Computed values

When RuO₄ on OH/H-terminated Si(100)-(2×1), one of each per dimer, with the OH groups all on one side of the dimer row (coverage 0.85 per nm², reacted: split into RuO2 (on Si) and 2 × O (on Si), 2 Ru-O bonds opened) is calculated with r2SCAN+rVV10 (remark: not checked against measurements; other products may be lower), the energy of reactive adsorption from the gas phase, negative for exothermic adsorption is -7.89 eV.
When SbCl3 adsorbed on bare Cu(111) (coverage 1.14 per nm², reacted: split into Sb (on Cu) and 3 × Cl (on Cu), 3 Sb-Cl bonds opened) is calculated with vdW-DF2 (remark: the same calculation in r2SCAN+rVV10 missed its lab check; other products may be lower), the energy of reactive adsorption from the gas phase, negative for exothermic adsorption is -1.96 eV.
When CF on clean RuAl(110) (coverage 1.00 per nm², reacted: split into C (on Al and Ru) and F (on Al and Ru), 1 C-F bond opened) is calculated with RPBE (remark: the same calculation in r2SCAN+rVV10 missed its lab check; other products may be lower), the energy of reactive adsorption from the gas phase, negative for exothermic adsorption is -5.52 eV.
When Me2AlCl on bare GaN(101̄0) (coverage 1.01 per nm², reacted: split into AlCH3Cl (on Ga and N) and CH3 (on Ga), 1 Al-C bond opened) is calculated with ωB97M-V//r2SCAN+rVV10 (remark: not checked against measurements; counts from the monomer, though the vapour can be largely dimers; other products may be lower), the energy of reactive adsorption from the gas phase, negative for exothermic adsorption is -3.70 eV.
When CF₃COOH on Mo(110) bearing a (2×1) half layer of O at threefold sites (coverage 0.89 per nm², reacted: split into C2O2F3 (on Mo) and H (on Mo), 1 O-H bond opened) is calculated with rev-vdW-DF2 (remark: not checked against measurements; other products may be lower), the energy of reactive adsorption from the gas phase, negative for exothermic adsorption is -1.38 eV.
When SiH3(NEt2) adsorbed on bare α-Al2O3(0001) (coverage 0.73 per nm², reacted: split into SiC4H12N (on Al and O) and H (on Al), 1 Si-H bond opened) is calculated with ωB97M-V//r2SCAN+rVV10 (remark: not checked against measurements; other products may be lower), the energy of reactive adsorption from the gas phase, negative for exothermic adsorption is -2.72 eV.
We ran ωB97M-V//r2SCAN+rVV10 on ZnEt2 adsorbed on bare wurtzite ZnO(10-10) (coverage 0.54 per nm², reacted: split into ZnC2H5 (on O) and C2H5 (on Zn), 1 Zn-C bond opened) (remark: not checked against measurements; other products may be lower) and found that its energy of reactive adsorption from the gas phase, negative for exothermic adsorption is -1.80 eV.
We ran vdW-DF2 on SiMeCl3 adsorbed on bare NiSi(010), in the setting Pnma, whose b is the shortest axis (coverage 0.89 per nm², reacted: split into SiCH3Cl2 (on Ni and Si) and Cl (on Si), 1 Si-Cl bond opened) (remark: not checked against measurements; the thin slab distorts; the surface is metastable, as it has a lower form; other products may be lower) and found that its energy of reactive adsorption from the gas phase, negative for exothermic adsorption is -1.16 eV.
We ran r2SCAN+rVV10 on O₂ on mono-H-terminated Ge(100)-(2×1), both dimer atoms carrying one H each (coverage 0.78 per nm², reacted: 2 of its O on 1 Ge, inserted into a surface bond, and in the surface 1 Ge-Ge bond opened) (remark: not checked against measurements; other products may be lower) and found that its energy of reactive adsorption from the gas phase, negative for exothermic adsorption is -1.29 eV.
We ran vdW-DF2 on MoF₆ on θ-TaN(0001), clean Ta-terminated slab (coverage 1.12 per nm², reacted: split into MoF4 (on Ta) and 2 × F (on Ta), 2 Mo-F bonds opened) (remark: the same calculation in r2SCAN+rVV10 missed its lab check; the surface is metastable, as it has a lower form; other products may be lower) and found that its energy of reactive adsorption from the gas phase, negative for exothermic adsorption is -6.40 eV.
When Cl₂ adsorbed on the clean Ru(0001) surface (coverage 0.99 per nm², reacted: split into 2 × Cl (on Ru), 1 Cl-Cl bond opened) is calculated with rev-vdW-DF2 (remark: the same calculation in r2SCAN+rVV10 missed its lab check), the energy of reactive adsorption from the gas phase, negative for exothermic adsorption is -5.18 eV.
When HCl on a fluorinated bixbyite In₂O₃(111) slab with 10.1 surface F per nm² (coverage 0.56 per nm², reacted: split into Cl (on In) and H (on F), 1 Cl-H bond opened) is calculated with HSE06-D3//r2SCAN+rVV10 (remark: not checked against measurements; one of several forms of this termination; other products may be lower), the energy of reactive adsorption from the gas phase, negative for exothermic adsorption is -1.15 eV.